Calculated properties

compound & system & method & remark & highest occupied level relative to that of the polar Pca2_1 film, aligned at the anions [eV] & anion-aligned conduction band edge, with the polar Pca21 film's conduction band edge as zero [eV] \\
\hline
cation-codoped polar orthorhombic HfO$_{2}$ containing Al (6.25% of cation sites) and Nb (6.25% of cation sites) & -2% biaxial strain relative to the polar phase's (001) plane, lowest-energy orientation for this phase, one Hf$_{28}$Al$_{2}$Nb$_{2}$O$_{64}$ SQS cell & HSE06 on r2SCAN+rVV10 geometries & not checked against measurements & -0.05 & -0.04 \\
HfO$_{2}$ with the monoclinic P21/c structure, Y acceptors on 12.5% of the cation sublattice, O-site vacancies (3.12%) providing charge compensation & 0% biaxial strain relative to the polar phase's (001) plane, lowest-energy orientation for this phase, one Hf$_{28}$Y$_{4}$O$_{62}$ SQS cell & HSE06 on r2SCAN+rVV10 geometries & not checked against measurements & -0.06 & -0.16 \\
ZrO$_{2}$ with the monoclinic P21/c structure, Ga acceptors on 6.25% of the cation sublattice, O-site vacancies (1.56%) providing charge compensation & +1% biaxial strain relative to the polar phase's (111) plane, lowest-energy orientation for this phase, one Zr$_{30}$Ga$_{2}$O$_{63}$ SQS cell & HSE06 on r2SCAN+rVV10 geometries & not checked against measurements & -0.13 & -0.09 \\
tetragonal (P42/nmc) Hf0.5Zr0.5O2 & clamped to the polar phase's (011) plane at 0% biaxial strain, in its own lowest orientation, one quasi-random Hf16Zr16O64 cell & HSE06 on r2SCAN+rVV10 geometries & not checked against measurements & -0.17 & 0.09 \\